ZrSiO4 in I41/amd, vacancy of O, charge +1, spin 1/2, about Cs symmetry
functional: HSE06
remark: this charge is never the stable one
total oxygen spin population: 0.34 electrons
total silicon spin population: 0.53 electrons
total zirconium spin population: 0.14 electrons

short-circuited RhAl/KNbO3/RhAl (001) heterostructure with Rh-terminated RhAl and with KNbO3 in the tetragonal P4mm phase, 16 cation planes thick, ending in NbO2 below and KO above, CsCl-type RhAl strained to fit the film, abrupt single-domain model, polarized toward the top interface, at the interface that the polarization points away from
functional: r2SCAN+rVV10
remark: not checked against measurements; the electrode is strained by up to 5.6%
d(outermost film cations–first electrode plane): 2.19 angstrom
electrode rumpling (first atomic layer): 0.00 angstrom
total Bader charge in the interface-side half of the electrode slab: 0.55 e/nm²
mean Bader charge on the outermost oxygen atoms of the film: -1.17 e
z(outermost O) − z(outermost cations) in the film (z pointing outward): 0.08 angstrom

gaseous PdF(acac), name: (acetylacetonato)fluoropalladium
functional: ωB97X-D3(BJ)
Hirshfeld charge of the palladium atom: 0.70 e
Hirshfeld charge of the fluorine atom: -0.46 e
Hirshfeld charge on the 2,4-pentanedionato ligand: -0.24 e

the transition state of the gas-phase ligand exchange SiH3N(CH3)2 + SiH(CH3)3 → SiH4 + Si(CH3)3(N(CH3)2), singlet path
functional: ωB97X-D3(BJ)
magnitude of the imaginary vibrational frequency: 181 cm^-1
interatomic distance of the additional Si···Si contact between the reactants: 2.87 angstrom
Mayer BO of the additional intermolecular Si-Si bond between the reactants: 0.16
net Hirshfeld charge on the first reactant moiety: 0.11 e

bare Rh(111), band of the antisymmetric C-H stretch of CH2 bonded to C and Zn (mixed with the antisymmetric C-H stretch of CH3 bonded to C; one mode per cell) at the reacting site after the step ZnEt2 → ZnEt* + Et*, 1.0 nm² cell
functional: rev-vdW-DF2
remark: the product may have lower forms
mean bond distance of the stretching bonds: 1.103 angstrom

Ru(0001), with a quarter layer of O in hcp hollows (2×2), surface Ru atom (bonded to H and 9 Ru; 1.2 Å below the adsorbate-free surface's top heavy atom; one of 2 alike) beside intact adsorbed Hf(NEtMe)4, coverage 0.57 per nm²
functional: r2SCAN+rVV10
Ru–H bond length: 1.94 angstrom
lower end of the Ru–Ru bond-length range: 2.56 angstrom
longest Ru–Ru bond length: 2.75 angstrom

Si(100)-(2×1):F with one F on each dimer atom, etch step (*Si)CF3 + F(g) → *Si• + CF4(g) (F• breaking the last C-Si back bond, from the C side; once the site has reacted with 2 F2; C in place of the reacting Si atom), in-plane supercell area: 1.18 nm2
functional: RPBE//r2SCAN+rVV10
remark: not checked against measurements
E_ads of the reactant prior to reaction (more negative = stronger binding): -0.28 eV
overall reaction energy, separated reactants to separated products: -3.95 eV

amorphous SiBCN with 8% H (modelled as Si28B24N54C8H10), reaction B-N + CH3OH → B-OCH3 + H-N of one molecule with one B-N bond, at one 1.45 Å bond picked for a low transition state, with the attacked B bonded to 3 N, and the leaving N to 1 H and 2 B at angles of 104° and 118° to the bond, in the product
functional: r2SCAN+rVV10
remark: the glass is a bond-switching model; the attacked bond doesn't fully break
QTAIM charge of the attacked B center: 2.32 e
Bader charge on the leaving N atom: -1.72 e
net Bader charge on the reacting molecule's O: -1.37 e
Bader charge q(H) of the transferred atom: 0.48 e

bare (110)-oriented tantalum surface, C atom (bonded to O and 2 C, and to Ta of the surface) of intact adsorbed acetylacetone (enol), adsorbate coverage of 0.81 per nm²
functional: r2SCAN+rVV10
C–O bond length: 1.47 angstrom
lower end of the C–C bond-length range: 1.47 angstrom
longest C–C bond length: 1.50 angstrom
bond length between adsorbate C and surface Ta: 2.30 angstrom
z coordinate relative to the highest non-hydrogen atom of the slab without adsorbate: 2.2 angstrom

4H-CSi, rhodium interstitial (Rh_i), 4H polytype, charge +3, atom: Si with 4 C at 1.76 to 2.01 Å and 1 Rh at 2.18 Å, 2.2 Å from the defect
functional: PBEsol ΔSCF on r2SCAN geometries
remark: such values missed their lab check; the frozen core may make Si's shifts 10 to 20% too large
Si 2p binding energy shift with respect to the corresponding site in the pristine bulk: 1.87 eV
Si 2p core-level shift with respect to the site-averaged pristine bulk value: 1.89 eV

amorphous indium zinc oxide with an atomic In:Zn ratio of 1:3, O atom (bonded to 4 Zn; 3.13 Å from the defect) at an O vacancy with one H 4.1 Å away (charge -1; as H on metal; the missing O was bonded to 1 In and 3 Zn; the metals nearest to the vacant site are In at 1.4 Å, Zn at 1.8 Å, Zn at 2.1 Å, Zn at 2.7 Å and Zn at 3.3 Å)
functional: r2SCAN
remark: such values missed their lab check; a learned potential made the glass; it may ionize in a larger cell; metals trap two of the electrons, and in HSE06 such forms are almost never as stable as charge +1
C_Q(¹⁷O): -2.21 MHz
asymmetry ηQ of the quadrupole coupling tensor: 0.18

bare p(2×2) buckled-dimer (100) surface of germanium modified by adding 12.5 chlorine atoms per square nanometer, recoil ejection of GeCl2 from the surface, COM kick to GeCl2 along the outward normal, E_recoil = 3.313 eV, 2 Ge-Ge bonds to slab, group's Ge at depth 1.46 Å from topmost atom, A_cell = 1.28 nm², T = 0 K, one run
functional: r2SCAN molecular dynamics
E_kin,⊥(GeCl2) at t = 24.79 fs: 2.71 eV
E_kin,⊥(GeCl2) at t = 56.02 fs: 1.66 eV
E_kin,⊥(GeCl2) at t = 96.21 fs: 0.80 eV
E_kin,⊥(GeCl2) at t = 149.79 fs: 0.49 eV
E_kin,⊥(GeCl2) at t = 216.77 fs: 0.35 eV
E_kin,⊥(GeCl2) at t = 297.15 fs: 0.25 eV